We ran HSE06 defect energies with PBEsol corrections in mass action on 4H-SiC, doped with 10^18.6 cm⁻³ Al, grown at 1800 °C with anion share 0.8 and found that its log10 p (cm^-3) is 17.49, its log10 of the compensating charge density in cm⁻³ is 13.61, its log₁₀ solid solubility (cm⁻³) is 19.77 and its solute supersaturation Δμ is -0.897 eV.